First-principles data

[r2SCAN] Ge dangling-bond defect of the Ge_2O≡Ge type near the interface of Al2O3 on Ge(001), 0.9 Å into the Ge from interface 1, the upper (001) face of Ge against Al2O3, total charge -1, reaction: Ge-H + H in a bond of the channel → bare Ge + H2 (remark: one path at one site in one model; not checked against measurements): energy of the transition state relative to the neutral dangling bond alone, H2 in the gas and an electron at the conduction edge of Ge = 1.32 eV, energy of the final state relative to the neutral dangling bond alone, H2 in the gas and an electron at the conduction edge of Ge = -0.33 eV
[r2SCAN] Ge dangling-bond defect of the Ge_2O≡Ge type near the interface of HfO2 on Ge(001), 0.4 Å into the Ge from interface 2, the lower (001) face of Ge against HfO2, total charge -1, reaction: Ge-H + H in a bond of the channel → bare Ge + H2 (remark: one path at one site in one model; the bonds that change differ from those named; may include a change elsewhere in the stack; an end point may not be fully relaxed; not checked against measurements): energy of the transition state relative to the neutral dangling bond alone, H2 in the gas and an electron at the conduction edge of Ge = 1.29 eV